* Cu3Zr2TiN6 (copper zirconium titanium nitride) (#12): HSE06 calculated band gap Eg 0.0 eV
* HBr phase III (#36): SCAN0 calculated band gap Eg 7.0 eV
* CsNaMg2As2 (P4mm): LDA calculated band gap Eg 0.8 eV
* Sc2Se3 (C2/c): PBEsol0 calculated band gap Eg 2.0 eV; vs lab value: Sc2Se3 (Fddd): band gap = 2.13 eV